Computed values

Compound	Symmetry	Theory	Remark	Energy of mixing from Rb2AcYTe4 and Rb2AcYS4 in the P2/m structure [meV/atom]
Rb2AcYTe2S2	#10	PBEsol+SOC	doubtful: it includes the strain energy of another functional's geometry	39.18